- hexagonal Lu<sub>8</sub>Te (P-62m), -2% uniaxial strain parallel to [11-20]: PBE density of states within about 0.2 eV of the Fermi level 1.007 states/eV per atom, energy relative to the unstrained cell 3.028 meV/atom, uniaxial stress, positive in tension -1.725 GPa
- tetragonal IrAl<sub>2</sub> (P4/mmm), +1.5% strain along the [110] axis, no transverse cell relaxation: LDA density of states within about 0.2 eV of the Fermi level 0.319 states/eV per atom, mean Fermi velocity 8.504 10⁵ m/s